1. tetragonal BaSrZr2O6 in P4/mmm, #123, under biaxial strain of -0.75% in the (001) plane: PBEsol out-of-plane strain ε⊥ for the (001) orientation 0.370 %
2. monoclinic NbVO5 in Cm, #8, under biaxial strain of +1.5% in the (001) plane: PBEsol out-of-plane strain ε⊥ for the (001) orientation -1.360 %
3. tetragonal Hf4CN in I-4m2, #119, under biaxial strain of -2.25% in the (001) plane: PBEsol out-of-plane strain ε⊥ for the (001) orientation 1.486 %
4. Al4AsSb3 in I-42m, +2.4% biaxial strain in the (001) plane: PBEsol out-of-plane strain ε⊥ for the (001) orientation -2.506 %